Simulation summary

Q: What does r²SCAN on HSE06 geometries give for the vacancy-Zr pair (V$_\text{O}$–Zr$_\text{Hf}$) in monoclinic HfO$_2$ (charge -1, spin 1/2, on the O site with 4 Hf at a mean 2.20 Å, about C1 symmetry, nucleus: Zr with 6 O at 2.12 to 2.28 Å, part of the defect and with the most spin)?
A: The Voronoi atomic spin population ρ is 0.385 electrons.

Task: estimate the HSE06 result for a Nb-for-Si substitution in 4H-SiC (4H polytype, charge 0, spin 1/2, on the quasi-cubic site of Si, about C1 symmetry, nucleus: Si with 4 C at 1.85 to 1.89 Å, 3.16 Å from the atom with the most spin) (remark: not fully relaxed).
Answer: Voronoi atomic spin population ρ 0.015 electrons, spin-up minus spin-down s occupation in the atom's PAW sphere 0.005 electrons and net p-electron spin within the atom's projector augmented-wave sphere 0.007 electrons